| formula | symmetry | case | theory | remark | ΔEf [eV/atom] |
|---|---|---|---|---|---|
| VHfPtSe6 | P3m1 | - | SevenNet-0 (machine-learned potential) | doubtful: it includes the strain energy of another functional's geometry | -0.77 |
| YCr2AlO6 (yttrium chromium aluminum oxide) | R3 | - | GGA-PBEsol | - | -2.60 |
| Ta3Nb3W4Mo4 | Amm2 | Amm2 order with 50% unlike pairs | HSE | doubtful: it includes the strain energy of another functional's geometry | -0.06 |
| intermetallic Y2ZnIn | Fm-3m | - | RPA@r2SCAN | - | -0.52 |
| RbNa2Cu3P2 (rubidium sodium copper phosphide) | R-3m | - | GGA-PBEsol | - | -0.32 |
| Ti6AgSe8 (titanium silver selenide) | R-3 | - | SevenNet-l3i5 (machine-learned potential) | - | -1.00 |
| Cs2LiInCl6 | Fm-3m | - | GGA-PBEsol | - | -1.72 |
| Pt7Al | Fm-3m | - | HSE | doubtful: it includes the strain energy of another functional's geometry | -0.41 |
| V2Au | I4/mmm | - | PET-OMat-S (machine-learned potential) | - | 0.01 |
| Sr2SnS3 (strontium tin sulfide) | C2/c | - | r²SCAN | - | -1.79 |
| Sr2NiI (strontium nickel iodide) | P2_1/m | - | GGA-PBEsol | - | -0.73 |
| intermetallic YNi4SnAl2 | R-3m | - | MACE-MPA-0 (machine-learned potential) | - | -0.43 |
| Li2LaYS4 (lithium lanthanum yttrium sulfide) | I-4m2 | - | GGA-PBEsol | - | -1.86 |
| intermetallic Ag3In2Sn3 | R-3m | - | WC | - | 0.06 |
| VHf2Se6 (vanadium hafnium selenide) | P-31m | - | rVV10 | - | -1.02 |
| intermetallic VZnCd2 | P4/mmm | - | GGA-PBEsol | - | 0.21 |